DFT results

GFN1-xTB (tight binding) gives ordered Ge0.1Si0.9 [Cm] (constrained to the SnSi9 lattice) a calculated energy band gap of 0.52 eV. r2SCAN meta-GGA gives Ti3CN2 [Immm] (ε_biax = -1.2% in the (010) plane) a largest C–ligand distance in the first coordination shell of 2.142 Å and an out-of-plane strain normal to (010) of 0.530 %. DFT (PBEsol) predicts that alpha-quartz SiO2 [P3221] has a calculated energy band gap of 5.70 eV. When it is measured, the band gap is 9.0 eV (quartz, approximate). DFT (PBEsol) predicts that InGa2P2As [Imm2] (-1.2% [100] uniaxial strain) has an energy difference ΔE with respect to the unstrained lattice of 1.201 meV per atom and a uniaxial stress (tension positive) of -1.351 GPa. DFT (PBE) predicts that K3S2O [P3] (ε_biax = +0.8% in the (0001) plane) (remark: doubtful) has a harmonic mean of the directional hole effective masses of 3.649 m_0. r2SCAN meta-GGA predicts that a 2D slab of TiSnSe4 (constrained to the HfSnSe4 lattice) has a WF of 6.03 eV. DFT (PBE) gives tetragonal PbTiO3 [P4mm] a lattice parameter a of 3.837 Å, a cell length c of 4.754 Å, a crystal density of 7.189 g/cm3, an average distance from each atom to its closest neighbor of 1.990 Å and a minimum Pb–neighbor distance d_min of 2.492 Å. Measurements on it find a = 3.902, c = 4.143 Å (tetragonal perovskite) and a density of 7.9 g/cm³ (single crystal). PBE+D3(BJ) gives In2SeS [P3m1] (at 3 GPa) a lowest zone-centre optic mode frequency (negative when imaginary) of 32.93 cm^-1. DFT-LDA gives CoZnO2 [P3m1] (-1% biaxial strain in the (0001) plane) (remark: not the ground state) an out-of-plane strain normal to (0001) of 1.051 %. PBE+D3(BJ) gives TaMo2S3Se3 [P3m1] a cell volume per atom of 18.7 Å³ per atom. PET-MAD-S 1.6 (machine-learned potential) gives Ca2ZnN2 [I4/mmm] (ε_biax = +1.6% in the (001) plane) an energy difference ΔE with respect to the unstrained lattice of 4.179 meV per atom and an average in-plane normal stress (+ tensile, − compressive) of 2.525 GPa. MACE-MPA-0 (machine-learned potential) predicts that NbVC [P3m1] (ε_biax = +3% in the (11-20) plane) has an energy difference ΔE with respect to the unstrained lattice of 26.47 meV per atom and an average in-plane normal stress (+ tensile, − compressive) of 10.78 GPa.